First-principles data

formula & case & theory & remark & C 1s binding energy (referenced to the vacuum level of the adsorbate-free surface, calibrated to one measured line) [eV] \\
\hline
α-cristobalite SiO2(101) slab with single (Q3) silanols at a coverage of 4.9 nm⁻² & C atom (in C2H6GaO3; bonded to 3 H and O) of the adsorbed product of the step O-GaMe2* + O3 → O-GaMe(OOOMe)* (earlier: GaMe3 binds at O-H and loses Me as CH4), adsorbate coverage of 0.61 per nm² & HSE06 ΔSCF on r²SCAN+rVV10 geometries & its lab check passed, but had no case like this; the product may have lower forms & 291.58 \\